Computed values

When H transfer to the surface (SiH₃N(CH₃)₂* → SiH₂N(CH₃)₂* + H*) on the Si-terminated TaSi₂(101̄2) slab with a preadsorbed Br layer of 7.9 atoms nm⁻² (surface cell area 1.53 nm²) is calculated with rev-vdW-DF2 (remark: the layer has a lower arrangement that the search missed; the surface itself rearranges; the layer rearranges into a higher form than its reference, and a lower one may exist; may include a further rebuilding of the surface), the d(Si–H) at the transition state for the bond being cleaved is 2.28 Å, the ν_imag of the transition state (magnitude, slab frozen) is 386 cm⁻¹, the net QTAIM charge on the adsorbate in the transition state is -0.48 e and the zero-point vibrational energy correction to the forward reaction barrier is -0.07 eV. When the reaction Si3H8* → SiH3SiHSiH3* + H* on Si-terminated C54-TiSi2(111) precovered with 3.7 N(CH3)2 per nm² (1.36 nm² cell) is calculated with rev-vdW-DF2 (remark: the layer rearranges into a higher form than its reference, and a lower one may exist), the d(Si–H) at the transition state for the bond being cleaved is 2.15 Å, the ν_imag of the transition state (magnitude, slab frozen) is 423 cm⁻¹, the net QTAIM charge on the adsorbate in the transition state is -0.87 e and the zero-point vibrational energy correction to the forward reaction barrier is -0.04 eV.